Calculated properties

| compound | symmetry | theory | volume [Å³/atom] |
|---|---|---|---|
| GaMoHf4 | P4/mcc, #124 | r2SCAN meta-GGA | 19.9 |